Relaxed structures from a DFT study of these cases:
- a Si vacancy with added 3 H near the interface of pseudomorphic Si0.5Ge0.5 on Si(001)
- a Si vacancy near the interface of pseudomorphic Si0.5Ge0.5 on Si(001)

They can include metastable forms and reference structures, such as a clean host or a free molecule. Learned potentials proposed many of the starting structures, and made any amorphous part.

A periodic cell (Ge60H3Si179, charge +1), relaxed in r2SCAN:
242
Lattice="12.174 0 0 0 12.174 0 0 0 33.1968" pbc="T T T"
Ge 7.903 0.593 0.71
Si 11.584 1.815 0.695
Si 3.039 3.02 0.749
Si 6.667 4.264 0.692
Ge 10.338 5.469 0.687
Ge 1.826 6.668 0.734
Si 5.458 7.962 0.706
Ge 9.11 9.16 0.72
Ge 0.62 10.308 0.719
Si 4.261 11.569 0.744
Ge 0.022 0.02 2.127
Si 3.65 1.207 2.127
Ge 7.248 2.452 2.124
Ge 10.993 3.627 2.115
Si 2.411 4.816 2.127
Ge 6.07 6.109 2.069
Ge 9.781 7.317 2.145
Si 1.224 8.495 2.14
Si 4.889 9.761 2.112
Si 8.477 10.96 2.142
Si 1.862 0.613 3.525
Si 5.444 1.79 3.529
Ge 9.126 3.04 3.532
Si 0.624 4.257 3.532
Ge 4.228 5.475 3.512
Ge 7.897 6.728 3.538
Si 11.632 7.879 3.53
Ge 3.054 9.147 3.52
Si 6.68 10.361 3.523
Ge 10.316 11.556 3.519
Ge 1.225 2.428 4.95
Si 0.023 6.065 4.897
Si 3.647 7.305 4.909
Si 7.286 8.563 4.905
Ge 10.993 9.703 4.915
Si 2.468 11.004 4.913
Si 6.083 12.172 4.91
Ge 9.726 1.212 4.998
Ge 4.865 3.619 4.95
Ge 8.498 4.872 4.97
Si 7.854 0.616 6.333
Ge 1.846 6.66 6.315
Ge 5.476 7.902 6.294
Ge 9.124 9.09 6.327
Ge 0.647 10.42 6.336
Si 4.269 11.596 6.282
Si 11.579 1.816 6.377
Si 3.041 3.055 6.367
Si 6.691 4.218 6.357
Ge 10.395 5.477 6.351
Ge 3.664 1.217 7.744
Si 7.27 2.415 7.72
Si 10.997 3.628 7.727
Si 2.469 4.851 7.746
Ge 1.21 8.526 7.733
Ge 4.858 9.778 7.7
Ge 8.556 10.989 7.725
Si 0.014 0.041 7.785
Ge 6.09 6.052 7.75
Si 9.725 7.28 7.758
Si 5.491 1.863 9.143
Ge 9.138 3.016 9.077
Si 4.256 5.441 9.144
Si 7.929 6.693 9.12
Ge 6.707 10.367 9.147
Si 10.39 11.55 9.139
Si 1.829 0.622 9.156
Ge 0.637 4.24 9.153
Ge 11.538 7.905 9.174
Ge 3.042 9.152 9.172
Ge 9.751 1.184 10.548
Si 4.845 3.642 10.53
Ge 8.525 4.872 10.51
Si 10.927 9.753 10.547
Si 2.415 11 10.526
Ge 6.12 0.062 10.568
Si 1.277 2.42 10.566
Si 0.049 6.082 10.552
Ge 3.677 7.264 10.566
Ge 7.325 8.498 10.558
Ge 6.679 4.221 11.943
Ge 10.387 5.497 11.928
Ge 0.602 10.368 11.926
Ge 4.226 11.604 11.94
Si 7.947 0.621 11.999
Ge 11.619 1.81 11.963
Si 3.064 3.05 11.951
Si 1.846 6.634 11.952
Si 5.504 7.881 11.957
Si 9.139 9.183 11.95
Si 3.66 1.259 13.34
Ge 9.709 7.34 13.35
Ge 1.242 8.482 13.315
Ge 4.901 9.728 13.32
Si 8.576 10.983 13.343
Si 7.347 2.428 13.364
Ge 10.977 3.667 13.389
Si 2.449 4.851 13.357
Ge 6.074 6.077 13.397
Si 0 12.15 13.377
Ge 1.845 0.626 14.736
Ge 6.747 10.38 14.749
Si 10.373 11.561 14.746
Ge 5.49 1.839 14.756
Si 9.119 3.082 14.751
Si 0.651 4.275 14.75
Si 4.236 5.447 14.783
Si 7.923 6.66 14.774
Ge 11.578 7.936 14.774
Ge 3.089 9.077 14.784
Ge 9.751 1.246 16.12
Si 10.988 9.772 16.146
Si 6.109 0.013 16.163
Ge 1.228 2.469 16.184
Si 4.875 3.668 16.17
Si 8.527 4.867 16.158
Ge 0.023 6.067 16.184
Si 3.659 7.248 16.184
Ge 7.344 8.501 16.162
Ge 2.449 10.94 16.191
Si 7.916 0.643 17.512
Si 6.7 4.266 17.528
Si 9.21 9.118 17.518
Si 11.561 1.834 17.566
Si 3.08 3.063 17.562
Si 10.333 5.455 17.555
Si 1.861 6.695 17.585
Si 5.504 7.876 17.558
Si 0.598 10.356 17.576
Si 4.323 11.618 17.576
Si 4.658 9.668 18.765
Si 8.603 10.982 18.781
Si 12.158 0.008 18.927
Si 3.648 1.244 18.94
Si 7.297 2.442 18.908
Si 10.944 3.645 18.929
Si 2.443 4.866 18.94
Si 6.094 6.062 18.934
Si 9.757 7.295 18.911
Si 1.213 8.521 18.919
H 7.377 10.545 19.49
Si 1.812 0.62 20.282
Si 5.459 1.896 20.29
Si 9.122 3.018 20.284
Si 0.6 4.257 20.285
Si 4.255 5.495 20.298
Si 7.938 6.639 20.282
Si 11.569 7.894 20.296
Si 3.034 9.146 20.337
Si 10.329 11.554 20.282
H 6.804 9.429 20.815
H 6.223 11.161 20.791
Si 9.715 1.196 21.645
Si 10.931 9.723 21.638
Si 5.986 0.121 21.714
Si 1.199 2.437 21.652
Si 4.849 3.689 21.669
Si 8.525 4.829 21.652
Si 12.167 6.072 21.658
Si 3.643 7.3 21.669
Si 7.294 8.366 21.719
Si 2.406 10.985 21.665
Si 7.892 0.599 23.013
Si 11.542 1.817 23.007
Si 3.022 3.045 23.017
Si 6.688 4.258 23.023
Si 10.338 5.466 23.015
Si 1.81 6.691 23.019
Si 9.114 9.117 23.012
Si 0.577 10.344 23.009
Si 5.45 7.872 23.064
Si 4.209 11.587 23.057
Si 3.611 1.233 24.405
Si 7.289 2.426 24.378
Si 10.941 3.642 24.376
Si 2.417 4.866 24.382
Si 6.066 6.057 24.414
Si 9.726 7.293 24.376
Si 1.198 8.522 24.372
Si 4.855 9.739 24.378
Si 8.494 10.943 24.369
Si 12.149 12.171 24.374
Si 1.79 0.613 25.75
Si 5.461 1.822 25.74
Si 9.115 3.036 25.738
Si 0.589 4.258 25.739
Si 7.903 6.687 25.745
Si 11.55 7.909 25.737
Si 3.026 9.128 25.732
Si 6.678 10.34 25.74
Si 10.323 11.559 25.731
Si 4.237 5.455 25.757
Si 9.722 1.21 27.099
Si 1.194 2.439 27.108
Si 4.854 3.637 27.113
Si 8.51 4.86 27.103
Si 12.158 6.085 27.1
Si 3.633 7.3 27.094
Si 7.29 8.514 27.099
Si 10.938 9.737 27.096
Si 2.418 10.955 27.092
Si 6.071 12.168 27.096
Si 7.895 0.603 28.457
Si 11.548 1.823 28.462
Si 3.027 3.035 28.465
Si 6.684 4.25 28.464
Si 10.335 5.472 28.462
Si 1.812 6.695 28.459
Si 5.461 7.902 28.451
Si 9.113 9.128 28.46
Si 0.595 10.348 28.451
Si 4.244 11.56 28.453
Si -0.001 -0.001 29.817
Si 3.638 1.209 29.82
Si 7.289 2.424 29.826
Si 10.946 3.648 29.824
Si 2.428 4.87 29.818
Si 6.069 6.079 29.816
Si 9.719 7.3 29.817
Si 1.205 8.527 29.814
Si 4.856 9.73 29.804
Si 8.508 10.957 29.82
Si 1.825 0.599 31.189
Si 5.456 1.823 31.185
Si 9.12 3.034 31.178
Si 0.61 4.25 31.175
Si 4.25 5.476 31.188
Si 7.889 6.692 31.176
Si 11.551 7.914 31.164
Si 3.038 9.129 31.173
Si 6.674 10.345 31.168
Si 10.345 11.569 31.167
Si 9.76 1.218 32.537
Si 1.23 2.431 32.549
Si 8.478 4.853 32.523
Si 12.172 6.088 32.505
Si 3.66 7.316 32.538
Si 7.271 8.521 32.529
Si 10.948 9.743 32.516
Si 2.464 10.953 32.547
Si 6.05 12.161 32.532
Si 4.84 3.645 32.554

A periodic cell (Ge60H3Si179, net moment 1 μB), relaxed in r2SCAN:
242
Lattice="12.174 0 0 0 12.174 0 0 0 33.1968" pbc="T T T"
Ge 7.907 0.593 0.705
Si 11.588 1.816 0.69
Si 3.043 3.021 0.745
Si 6.673 4.263 0.687
Ge 10.343 5.47 0.682
Ge 1.832 6.67 0.73
Si 5.464 7.963 0.702
Ge 9.115 9.16 0.715
Ge 0.625 10.309 0.715
Si 4.266 11.57 0.74
Ge 0.023 0.02 2.123
Si 3.651 1.207 2.123
Ge 7.249 2.451 2.12
Ge 10.994 3.627 2.111
Si 2.412 4.817 2.123
Ge 6.073 6.108 2.065
Ge 9.783 7.316 2.14
Si 1.226 8.496 2.136
Si 4.891 9.761 2.108
Si 8.479 10.96 2.137
Si 1.86 0.616 3.522
Si 5.442 1.794 3.526
Ge 9.124 3.043 3.529
Si 0.623 4.26 3.528
Ge 4.227 5.478 3.508
Ge 7.896 6.731 3.534
Si 11.632 7.881 3.526
Ge 3.054 9.151 3.517
Si 6.679 10.364 3.518
Ge 10.315 11.558 3.516
Si 6.077 0.001 4.905
Ge 1.221 2.43 4.947
Ge 4.859 3.622 4.947
Si 0.02 6.068 4.894
Si 3.645 7.308 4.907
Si 7.283 8.565 4.901
Ge 10.989 9.703 4.911
Si 2.464 11.007 4.91
Ge 9.721 1.214 4.995
Ge 8.494 4.875 4.968
Si 7.846 0.621 6.329
Ge 10.389 5.483 6.348
Ge 1.84 6.666 6.313
Ge 5.47 7.909 6.292
Ge 9.117 9.095 6.323
Ge 0.641 10.424 6.334
Si 4.263 11.602 6.28
Si 11.572 1.821 6.375
Si 3.033 3.061 6.365
Si 6.681 4.225 6.354
Ge 3.654 1.222 7.743
Si 7.258 2.421 7.715
Si 10.987 3.632 7.723
Si 2.46 4.856 7.745
Ge 1.202 8.531 7.734
Ge 4.849 9.783 7.699
Ge 8.546 10.993 7.721
Si 0.004 0.043 7.781
Ge 6.08 6.058 7.75
Si 9.716 7.285 7.754
Si 5.48 1.872 9.142
Ge 9.123 3.026 9.072
Si 4.243 5.451 9.145
Si 7.918 6.702 9.118
Ge 6.696 10.376 9.146
Si 10.376 11.557 9.135
Si 1.816 0.627 9.154
Ge 0.624 4.247 9.151
Ge 11.524 7.913 9.171
Ge 3.032 9.16 9.174
Ge 9.73 1.193 10.539
Si 4.831 3.65 10.529
Ge 8.512 4.88 10.51
Si 0.033 6.088 10.549
Si 10.912 9.761 10.544
Si 2.401 11.007 10.528
Ge 6.104 0.07 10.569
Si 1.26 2.423 10.562
Ge 3.659 7.272 10.572
Ge 7.311 8.506 10.557
Si 3.048 3.055 11.946
Ge 6.664 4.233 11.945
Ge 10.37 5.509 11.93
Si 9.121 9.194 11.948
Ge 0.582 10.375 11.923
Ge 4.211 11.613 11.943
Si 7.931 0.631 11.998
Ge 11.594 1.819 11.952
Si 1.819 6.646 11.953
Si 5.489 7.893 11.958
Si 3.645 1.269 13.343
Si 2.429 4.854 13.347
Ge 1.215 8.493 13.322
Ge 4.882 9.735 13.327
Si 8.555 10.991 13.344
Si 7.33 2.436 13.365
Ge 10.96 3.674 13.386
Ge 6.056 6.089 13.401
Ge 9.688 7.353 13.353
Si 12.147 12.166 13.363
Ge 1.81 0.634 14.715
Si 0.632 4.285 14.747
Si 10.353 11.569 14.741
Ge 5.479 1.842 14.765
Si 9.103 3.091 14.751
Si 4.208 5.454 14.773
Si 7.904 6.681 14.782
Ge 11.541 7.957 14.786
Ge 3.057 9.084 14.774
Ge 6.729 10.39 14.752
Ge 9.74 1.253 16.118
Si 6.085 0.013 16.179
Ge 1.22 2.478 16.178
Si 4.864 3.682 16.167
Si 8.511 4.879 16.155
Ge 0.001 6.078 16.179
Si 3.639 7.247 16.17
Ge 7.304 8.512 16.182
Si 10.939 9.793 16.171
Ge 2.418 10.968 16.159
Si 7.909 0.65 17.513
Si 6.688 4.286 17.53
Si 5.435 7.886 17.536
Si 4.254 11.593 17.527
Si 11.558 1.844 17.562
Si 3.077 3.066 17.561
Si 10.314 5.469 17.552
Si 1.836 6.7 17.57
Si 9.151 9.15 17.556
Si 0.577 10.361 17.555
Si 4.718 9.71 18.828
Si 8.638 11.046 18.844
Si 0.03 0.025 18.917
Si 3.671 1.231 18.912
Si 7.307 2.458 18.896
Si 10.943 3.659 18.923
Si 2.439 4.875 18.928
Si 6.074 6.094 18.92
Si 9.728 7.309 18.914
Si 1.173 8.519 18.911
H 5.824 10.112 19.718
H 7.506 10.781 19.756
Si 1.85 0.624 20.275
Si 5.493 1.837 20.267
Si 9.125 3.044 20.281
Si 0.606 4.261 20.277
Si 4.258 5.482 20.29
Si 7.905 6.695 20.276
Si 11.546 7.898 20.283
Si 2.981 9.122 20.277
Si 10.399 11.591 20.282
H 6.941 9.644 21.053
Si 9.743 1.221 21.642
Si 1.218 2.437 21.64
Si 4.872 3.655 21.643
Si 8.52 4.869 21.641
Si 0 6.081 21.646
Si 3.648 7.309 21.642
Si 10.954 9.734 21.638
Si 2.427 10.961 21.637
Si 6.063 0.088 21.703
Si 7.339 8.417 21.776
Si 7.928 0.592 23.007
Si 11.567 1.824 23.006
Si 3.047 3.034 23.001
Si 6.7 4.246 23.007
Si 10.35 5.469 23.007
Si 1.828 6.689 23.006
Si 5.459 7.869 23.049
Si 0.606 10.345 23.003
Si 4.259 11.549 22.999
Si 9.171 9.104 23.053
Si 3.647 1.205 24.365
Si 7.316 2.423 24.37
Si 10.959 3.646 24.37
Si 2.438 4.859 24.366
Si 6.078 6.05 24.395
Si 9.768 7.28 24.398
Si 1.219 8.518 24.366
Si 4.872 9.728 24.37
Si 8.526 10.942 24.376
Si 12.169 12.169 24.367
Si 1.82 0.606 25.729
Si 5.48 1.811 25.718
Si 9.136 3.038 25.735
Si 0.611 4.257 25.729
Si 4.254 5.452 25.745
Si 7.917 6.682 25.734
Si 11.584 7.902 25.749
Si 3.044 9.126 25.726
Si 6.696 10.336 25.73
Si 10.348 11.561 25.734
Si 9.741 1.212 27.097
Si 1.217 2.432 27.091
Si 4.87 3.628 27.096
Si 8.525 4.859 27.099
Si 0.012 6.077 27.104
Si 3.65 7.295 27.086
Si 7.305 8.51 27.09
Si 10.958 9.735 27.095
Si 2.433 10.953 27.084
Si 6.086 12.164 27.086
Si 7.909 0.601 28.449
Si 5.476 7.898 28.443
Si 0.613 10.348 28.449
Si 4.259 11.558 28.445
Si 11.569 1.823 28.454
Si 3.044 3.032 28.454
Si 6.696 4.245 28.454
Si 10.352 5.471 28.457
Si 1.834 6.691 28.46
Si 9.128 9.125 28.452
Si 3.65 1.206 29.812
Si 7.3 2.42 29.819
Si 10.961 3.645 29.817
Si 2.445 4.864 29.814
Si 6.081 6.073 29.808
Si 9.733 7.297 29.812
Si 1.22 8.525 29.81
Si 4.868 9.727 29.796
Si 8.519 10.954 29.812
Si 0.012 12.172 29.813
Si 1.836 0.599 31.185
Si 5.465 1.821 31.178
Si 9.131 3.031 31.17
Si 0.622 4.25 31.17
Si 4.263 5.473 31.184
Si 7.899 6.69 31.169
Si 11.562 7.914 31.159
Si 3.05 9.128 31.169
Si 6.684 10.343 31.162
Si 10.355 11.568 31.16
Si 9.766 1.216 32.531
Si 1.237 2.43 32.545
Si 8.486 4.85 32.516
Si 0.007 6.087 32.499
Si 3.669 7.313 32.533
Si 7.278 8.518 32.523
Si 10.955 9.743 32.51
Si 2.472 10.952 32.542
Si 6.056 12.158 32.526
Si 4.848 3.641 32.551

A periodic cell (Ge60H3Si179, charge +1), relaxed in HSE06:
242
Lattice="12.174 0 0 0 12.174 0 0 0 33.1968" pbc="T T T"
Ge 7.904 0.596 0.696
Si 11.588 1.818 0.68
Si 3.041 3.021 0.737
Si 6.667 4.267 0.676
Ge 10.339 5.472 0.673
Ge 1.829 6.669 0.721
Si 5.459 7.969 0.692
Ge 9.111 9.164 0.708
Ge 0.623 10.309 0.706
Si 4.264 11.573 0.731
Ge 0.025 0.022 2.115
Si 3.652 1.208 2.114
Ge 7.247 2.455 2.111
Ge 10.996 3.629 2.102
Si 2.412 4.815 2.115
Ge 6.072 6.114 2.054
Ge 9.786 7.32 2.134
Si 1.228 8.496 2.128
Si 4.893 9.766 2.099
Si 8.477 10.964 2.131
Si 1.865 0.617 3.514
Si 5.444 1.791 3.518
Ge 9.127 3.043 3.522
Si 0.627 4.259 3.521
Ge 4.23 5.476 3.499
Ge 7.898 6.732 3.527
Si 11.638 7.88 3.52
Ge 3.058 9.152 3.509
Si 6.681 10.366 3.512
Ge 10.317 11.559 3.509
Si 6.084 0.001 4.898
Ge 1.227 2.43 4.942
Ge 4.866 3.62 4.941
Si 0.028 6.066 4.886
Si 3.65 7.308 4.898
Si 7.288 8.568 4.894
Ge 10.998 9.704 4.905
Si 2.472 11.01 4.902
Ge 9.727 1.215 4.992
Ge 8.5 4.876 4.963
Si 7.851 0.619 6.325
Ge 10.399 5.48 6.344
Ge 1.849 6.662 6.307
Ge 5.478 7.905 6.285
Ge 9.126 9.092 6.319
Ge 0.651 10.427 6.329
Si 4.272 11.601 6.272
Si 11.581 1.818 6.372
Si 3.041 3.059 6.361
Si 6.692 4.218 6.35
Ge 3.666 1.219 7.738
Si 7.269 2.416 7.713
Si 11.001 3.629 7.72
Si 2.472 4.853 7.741
Ge 6.091 6.053 7.745
Ge 1.211 8.53 7.726
Ge 4.86 9.782 7.692
Ge 8.56 10.992 7.717
Si 0.017 0.045 7.781
Si 9.727 7.282 7.752
Si 5.493 1.869 9.139
Ge 9.14 3.016 9.07
Ge 0.64 4.241 9.15
Si 4.257 5.442 9.14
Si 7.931 6.697 9.114
Ge 6.71 10.373 9.142
Si 10.393 11.552 9.134
Si 1.83 0.627 9.152
Ge 11.538 7.909 9.171
Ge 3.044 9.156 9.168
Ge 9.755 1.185 10.546
Si 4.844 3.644 10.527
Ge 8.528 4.874 10.504
Si 0.053 6.085 10.549
Si 10.928 9.758 10.544
Si 2.415 11.005 10.522
Ge 6.124 0.069 10.567
Si 1.281 2.421 10.565
Ge 3.678 7.265 10.564
Ge 7.328 8.502 10.555
Ge 6.679 4.223 11.94
Ge 10.388 5.501 11.925
Si 9.14 9.19 11.948
Ge 0.602 10.371 11.924
Ge 4.227 11.611 11.936
Si 7.951 0.626 12.001
Ge 11.624 1.811 11.965
Si 3.065 3.054 11.95
Si 1.847 6.633 11.951
Si 5.507 7.882 11.955
Si 3.664 1.265 13.34
Ge 1.243 8.483 13.313
Ge 4.905 9.732 13.318
Si 8.584 10.989 13.342
Si 7.351 2.432 13.365
Ge 10.979 3.671 13.391
Si 2.45 4.851 13.356
Ge 6.074 6.078 13.399
Ge 9.709 7.346 13.35
Si 0.005 12.15 13.383
Ge 1.851 0.63 14.742
Ge 6.752 10.384 14.746
Si 10.376 11.564 14.749
Ge 5.494 1.846 14.759
Si 9.12 3.089 14.754
Si 0.654 4.278 14.752
Si 4.234 5.445 14.783
Si 7.924 6.661 14.776
Ge 11.577 7.94 14.777
Ge 3.091 9.074 14.78
Ge 9.753 1.251 16.123
Si 6.121 0.018 16.163
Ge 1.231 2.474 16.191
Si 4.878 3.673 16.175
Si 8.529 4.871 16.162
Ge 0.024 6.07 16.188
Si 3.655 7.243 16.183
Ge 7.352 8.508 16.163
Si 10.991 9.778 16.151
Ge 2.451 10.933 16.198
Si 7.92 0.65 17.518
Si 6.702 4.272 17.53
Si 5.507 7.863 17.548
Si 9.215 9.123 17.524
Si 11.562 1.84 17.572
Si 3.084 3.07 17.567
Si 10.333 5.457 17.559
Si 1.861 6.696 17.589
Si 0.594 10.361 17.583
Si 4.33 11.644 17.576
Si 4.579 9.649 18.709
Si 8.611 10.988 18.785
Si 12.161 0.014 18.932
Si 7.299 2.449 18.912
Si 10.945 3.649 18.934
Si 2.444 4.87 18.946
Si 6.096 6.063 18.943
Si 9.76 7.298 18.914
Si 1.209 8.523 18.919
Si 3.65 1.256 18.952
H 7.39 10.553 19.503
Si 1.811 0.627 20.286
Si 5.463 1.904 20.296
Si 9.124 3.022 20.287
Si 0.602 4.261 20.287
Si 4.256 5.497 20.302
Si 7.943 6.641 20.285
Si 11.569 7.896 20.301
Si 10.334 11.56 20.286
Si 3.019 9.147 20.352
H 6.802 9.427 20.811
H 6.231 11.17 20.794
Si 9.717 1.201 21.647
Si 10.935 9.728 21.639
Si 5.988 0.129 21.718
Si 1.201 2.442 21.655
Si 4.852 3.694 21.674
Si 8.527 4.831 21.655
Si 12.169 6.075 21.66
Si 3.647 7.299 21.673
Si 7.296 8.367 21.72
Si 2.407 10.997 21.671
Si 7.895 0.604 23.015
Si 11.544 1.822 23.008
Si 3.024 3.05 23.018
Si 6.691 4.263 23.024
Si 10.34 5.47 23.015
Si 1.811 6.696 23.02
Si 9.116 9.121 23.011
Si 0.578 10.348 23.01
Si 5.453 7.875 23.066
Si 4.212 11.592 23.059
Si 12.151 0.002 24.373
Si 3.613 1.238 24.405
Si 7.292 2.43 24.378
Si 10.943 3.646 24.375
Si 2.42 4.87 24.381
Si 6.068 6.06 24.413
Si 9.728 7.298 24.374
Si 1.201 8.526 24.371
Si 4.857 9.742 24.377
Si 8.497 10.947 24.367
Si 1.792 0.617 25.747
Si 5.464 1.826 25.738
Si 9.118 3.04 25.736
Si 0.592 4.262 25.735
Si 7.906 6.691 25.742
Si 11.552 7.913 25.733
Si 3.028 9.132 25.729
Si 6.681 10.343 25.736
Si 10.325 11.562 25.727
Si 4.24 5.459 25.755
Si 9.725 1.214 27.093
Si 1.197 2.443 27.102
Si 4.857 3.64 27.108
Si 8.513 4.863 27.098
Si 12.16 6.089 27.095
Si 3.635 7.303 27.088
Si 7.293 8.518 27.094
Si 10.94 9.74 27.09
Si 2.42 10.959 27.087
Si 6.073 12.172 27.09
Si 7.897 0.606 28.449
Si 5.463 7.904 28.443
Si 0.598 10.351 28.443
Si 4.247 11.564 28.445
Si 11.55 1.827 28.455
Si 3.03 3.039 28.458
Si 6.687 4.254 28.457
Si 10.338 5.476 28.455
Si 1.814 6.699 28.452
Si 9.116 9.132 28.452
Si 0.003 0.003 29.807
Si 3.64 1.212 29.81
Si 7.291 2.426 29.816
Si 10.949 3.651 29.814
Si 2.431 4.874 29.809
Si 6.071 6.081 29.806
Si 9.721 7.303 29.807
Si 1.208 8.531 29.804
Si 4.859 9.733 29.793
Si 8.51 10.961 29.81
Si 1.829 0.602 31.179
Si 5.457 1.826 31.173
Si 9.123 3.036 31.166
Si 0.613 4.252 31.163
Si 4.253 5.479 31.177
Si 7.891 6.695 31.164
Si 11.553 7.918 31.151
Si 3.041 9.132 31.161
Si 6.676 10.348 31.156
Si 10.348 11.572 31.154
Si 9.764 1.22 32.523
Si 1.234 2.433 32.536
Si 4.84 3.647 32.542
Si 8.479 4.855 32.508
Si 0.001 6.091 32.489
Si 3.664 7.319 32.525
Si 7.272 8.524 32.515
Si 10.95 9.746 32.501
Si 2.469 10.955 32.534
Si 6.051 12.163 32.518
